Calculated properties

1. cubic carbon (Fd-3m, #227), O_{C}–Mg_{C} pair, charge 0, spin 1, about Cs symmetry, nucleus: C with 3 C at 1.49 to 1.50 Å and 1 Mg at 2.01 Å, 4.31 Å from the atom with the most spin: HSE (remark: the ground state is unsure) principal ¹³C hyperfine value (smallest in size) 30.0 MHz, principal ¹³C hyperfine value (middle in size) 30.3 MHz, principal ¹³C hyperfine value (largest in size) 107 MHz, core-polarization part of the isotropic ¹³C hyperfine coupling -29.5 MHz
2. 4H-silicon carbide, Ge_{Si}–B_{C} pair, 4H polytype, charge +1, spin 1, on the hexagonal site of Si and the quasi-cubic site of C, about C1 symmetry, nucleus: C with 3 Si at 1.88 to 1.89 Å and 1 Ge at 1.96 Å, 3.18 Å from the atom with the most spin: HSE (remark: the ground state is unsure) principal ¹³C hyperfine value (smallest in size) -1.21 MHz, principal ¹³C hyperfine value (middle in size) 1.22 MHz, principal ¹³C hyperfine value (largest in size) 16.6 MHz, core-polarization part of the isotropic ¹³C hyperfine coupling -7.57 MHz